First-principles data

compound  space group  system  method  remark  result
free-standing 2H-MoS₂ monolayer containing Cr_Mo beside V_S  -  -  dielectric-dependent range-separated hybrid r2SCAN  such values missed their lab check  transition level above valence band (+1/0) 0.42 eV; transition level below conduction band (+1/0) 2.33 eV; transition level relative to the vacuum level (+1/0) -6.24 eV; transition level above valence band (0/-1) 1.53 eV; transition level below conduction band (0/-1) 1.22 eV; transition level relative to the vacuum level (0/-1) -5.13 eV
β-silicon nitride  P6₃/m  tin replacing silicon, zero net charge  HSE06 (partly with r2SCAN force constants) + T-matrix  not checked against measurements; this method makes the pure crystal's conductivity far too high  resonant phonon-scattering frequency 4.1 THz
atomic C on the Si-terminated PtSi(011) surface  -  axes b < a < c, 1.3 C atoms/nm², most stable site  rev-vdW-DF2  -  vibrational frequency of C in the fixed host (lowest of three modes) 250 cm⁻¹; vibrational frequency of C in the fixed host (middle of three modes) 406 cm⁻¹; vibrational frequency of C in the fixed host (highest of three modes) 806 cm⁻¹
Mo(N(CH3)2)3 adsorbed on Si-terminated tetragonal MoSi2(112) precovered with 14.5 Si per nm²  -  lateral cell area: 1.65 nm²  RPBE//rev-vdW-DF2  the same calculation in rev-vdW-DF2 missed its lab check on clean surfaces; the surface itself rearranges; an adsorbed state may be short-lived; the search may have missed a lower arrangement of the layer  formation energy (against Mo(s), CH4(g), NH3(g) and H2(g)) 8.20 eV; change in adsorption energy from the clean surface (positive if weaker) 1.86 eV
reorganized amorphous InGaZnO₄ surface with OH termination after HF adsorption to a coverage of 5.2 nm⁻²  -  A = 1.16 nm² per surface cell  RPBE//r2SCAN+rVV10  a rebuilt layer, which a real surface needn't reach; one patch of a glass that a learned potential made  shift of the vacuum level from the unmodified surface (against the potential deep in the slab) 0.80 eV
gas-phase dissociative ionization e⁻ + RuCpEt(CO)2 → RuCpEt(CO) + CO⁺ + 2 e⁻  -  -  ωB97M-V//ωB97X-D3(BJ)  not checked against measurements  thermochemical threshold energy at 0 K 15.59 eV
Lu-substituted GaN in the layered hexagonal phase, kept flat, with Lu at 8.33% cation-site occupancy  -  on a wurtzite-phase (0001) template at -2% epitaxial strain, single quasirandom Ga₄₄Lu₄N₄₈ supercell  HSE06 on r2SCAN+rVV10 geometries  not checked against measurements  energy relative to the wurtzite film 595.9 meV per formula unit
the second transition state in the aqueous cleavage of the Si-H bond of Si(OH)2F-H by OH⁻  -  3 further explicit waters, etchant at 1 mol/L, associative path; at this point: Si-H breaks  B3LYP-D4/C-PCM  -  Si-H distance (bond to the leaving group) 2.305 Å; magnitude of the imaginary frequency 368 cm-1
gas-phase ion-pair formation e⁻ + Mo(O)MeCl → MoOCl⁺ + CH3⁻ + e⁻  -  -  ωB97M-V//ωB97X-D3(BJ)  not checked against measurements  thermochemical threshold energy at 0 K 11.02 eV
Mo(CO)₃⁺ + C₂H₄ + 2e⁻ channel in electron ionization of gas-phase Mo(C₂H₄)(CO)₃  -  -  r2SCAN-D4//ωB97X-D3(BJ)  not checked against measurements  thermochemical threshold energy at 0 K 9.55 eV
Ruddlesden-Popper phase Ca₂HfO₄  -  Pbca, epitaxial (001) film, biaxial strain -2%, axes a ≤ b referred to the ideal Ruddlesden-Popper cell  PBEsol  not checked against measurements  lattice constant a 3.938 Å; lattice constant b 3.938 Å; lattice constant c 12.024 Å; volume per formula unit 93.24 Å³; mean bond angle at the anions that join octahedra 145.7 degrees
clean monoclinic WO₃(001)  -  ordered monolayer of the phosphonic acid C4H11O3P (R-PO(OH)2 → RPO3H* + H*, R = butyl, H* on a surface anion)  r2SCAN+rVV10 on rev-vdW-DF2 geometries  not checked against measurements; a small difference, which magnifies errors; at one density or more, protons moved, so the layer isn't quite the equation's product  reaction energy per added molecule (on going from 1.84 to 3.69 per nm², negative if favourable) -2.1 eV
sublimation Cu2(C10H17N2)2(s) → Cu2(C10H17N2)2(g) (C10H17N2 has SMILES CC1(C)CC2CC(C)(C)[N-]C2=N1)  -  Pbca molecular crystal, 4 f.u. per primitive cell  r2SCAN+rVV10//rev-vdW-DF2  the same calculation in rev-vdW-DF2 missed its lab check on differences between like compounds  static sublimation energy (no vibrations) 161.5 kJ/mol; sublimation enthalpy at 298 K 158.9 kJ/mol
bare W(110)  -  tetrakis(tert-butoxo)hafnium adsorbed on a full inhibitor layer of acetic acid (bound by AcOH → C2H3O2* + ½ H2; 7.4 per nm²), less one molecule per cell,, 1.48 nm² cell  r2SCAN+rVV10  -  shortest distance from the molecule's H to an inhibitor's H 2.12 Å; height of the precursor's Hf above the undisturbed layer's top heavy atom 4.4 Å; net Bader charge of the adsorbed molecule 0.01 e
reaction PF* → F* + P* on CoAl(110)  -  -  non-spin-polarized r2SCAN+rVV10//rev-vdW-DF2 in VASP  the same calculation in rev-vdW-DF2 missed its lab check; these minima needn't be the lowest  forward barrier from the local minimum just before the transition state 0.331 eV; reverse barrier from the local minimum just after the transition state 0.774 eV
ScNiB4  Pbam  r2SCAN structure, axes c < a < b  LAK  -  ballistic conductance per area (across the (001) plane) 0.575 ×10¹⁵ S/m²; ballistic conductance per area (across the (100) plane) 0.425 ×10¹⁵ S/m²; ballistic conductance per area (across the (010) plane) 0.302 ×10¹⁵ S/m²; ballistic conductance per area (across the (110) plane) 0.398 ×10¹⁵ S/m²; ballistic conductance per area (across the (101) plane) 0.543 ×10¹⁵ S/m²; ballistic conductance per area (across the (011) plane) 0.562 ×10¹⁵ S/m²
gaseous SbO2  -  name: antimony dioxide  ωB97M-V//ωB97X-D3(BJ)  -  change in the anion's energy on relaxing from the neutral's geometry -0.28 eV
reaction [In(H₂O)₆]³⁺ + H₂PO₄⁻ ⇌ [In(H₂PO₄)(H₂O)₅]²⁺ + H₂O in aqueous solution  -  ligand, in any protonation state: phosphate  r2SCAN-D4/SMD//B3LYP-D4 with 12 explicit outer waters  the same calculation in ωB97M-V/SMD missed its lab check; the method's mean absolute error on like measurements is 1.9 log units  log10 of the binding constant at 25 °C 1.2
Si-substituted InGaZnO₄ (R3m, 25% of the In sublattice, 3.1×10²¹ cm⁻³)  -  ordered uncharged dopants in a crystal with separate gallium and zinc layers, r2SCAN-optimized lattice of the undoped material, spin-orbit effects ignored  TASK on r2SCAN geometries  the same calculation in HSE06 missed its lab check  rise of the absorption edge (undoped host with as many electrons in rigid bands) 1.906 eV; optical effective mass (undoped host with as many electrons in rigid bands) 0.655 m_e; unscreened plasma energy (undoped host with as many electrons in rigid bands) 2.54 eV
HZO  Pc  fluorine replacing oxygen next to a zirconium-site vacancy, polar orthorhombic phase, Hf and Zr in alternate (001) planes, charge -3, on the O site with 2 Zr at 2.04 to 2.16 Å and 1 Hf at 2.13 Å, atom: Hf with 6 O at 2.02 to 2.26 Å and 1 F at 2.11 Å, 2.1 Å from the defect  PBEsol ΔSCF on r2SCAN geometries  such values missed their lab check, which had only other elements; the frozen core may make Hf's shifts 10 to 20% too large  core-level Hf 4f binding-energy shift (relative to the perfect crystal) -0.16 eV
hexagonal boron nitride  -  calcium replacing boron  HSE06  the host's gap may be too narrow; not checked against measurements  transition level above valence band (+1/0) 1.30 eV; transition level below conduction band (+1/0) 4.22 eV; transition level above valence band (0/-1) 2.30 eV; transition level below conduction band (0/-1) 3.22 eV
bare InP(110)  -  reaction HfCl4 → HfCl3* + Cl* (dissociative adsorption), 1.47 nm² cell  r2SCAN+rVV10  -  length of the new Hf-P bond in the product 2.48 Å; length of the new Cl-In bond in the product 2.38 Å
reaction Mo(HN(CH3)2)(N(CH3)2)3(NH)* → Mo(N(CH3)2)3(NH)* + HN(CH3)2* on Mo/N-terminated β-Mo2N(001)  -  -  RPBE//rev-vdW-DF2  the barrier may be too low, as DFT didn't follow the whole path; a much lower path may exist; the saddle is mainly another motion than the bond's breaking  activation barrier from the adsorbed reactant 1.07 eV
methylated amorphous SiO₂ with 2.8 Si-CH₃/nm² and 1.4 OH/nm² (model of SiOCH)  -  reaction O-H* + Ru(EtCp)2 → O-Ru(EtCp)* + EtCpH (Ru(EtCp)2 = bis(ethylcyclopentadienyl)ruthenium) at a full inhibitor layer of butylphosphonic acid (bound by BuPO3H2 + OH* → PC4H10O3* + H2O; 0.7 per nm²), 10 Pa gas pressure, 1.45 nm² cell  transition-state theory on optB88-vdW//r2SCAN+rVV10  not checked against measurements; one patch of a glass that a learned potential made; the slab may have a lower form; with estimated vibrations  log10 of the rate constant of the reaction from the adsorbed state in s⁻¹ (250 °C) -9.5